Calculated properties

MACE-MPA-0 (machine-learned potential) run on trigonal Ba2SeH2 (P-3m1) finished: ΔH_f = -1.15 eV/atom